DFT results

compound & system & theory & WBI(Si–Sb_leaving) & intrinsic atomic orbital (IAO) charge on the Si center [e] & leaving-antimony IAO charge [e] & Wiberg bond order of the Si–O bond being formed \\
\hline
the first transition state in the aqueous oxidation of the Si-Sb bond of Si(OH)3-SbH2 (a cluster model of antimony-doped silicon) by HO2⁻ & 3 further explicit waters, etchant at 1 mol/L, multistep oxidation; at this point: Si-O forms & ωB97M-V/SMD//B3LYP-D4 & 0.87 & 1.52 & 0.07 & 0.22 \\